DFT results

monoclinic Sr2RuTlO6 (space group C2/m), Ba atom occupying a Sr lattice site (Ba_Sr), site fraction 1/6 by HSE06 (remark: not the ground state) -> calculated maximum gap around the Fermi energy 1.384 eV, calculated E_gap (HOMO-LUMO) 1.384 eV, cell spin magnetic moment 7 μ_B, largest local spin magnetic moment μ_spin 2.170 μ_B
tetragonal TiPt3(100) surface (space group I4/mmm), 9.7 Å thin film by LDA -> DOS near E_F (about ±0.2 eV) 0.845 states/eV per atom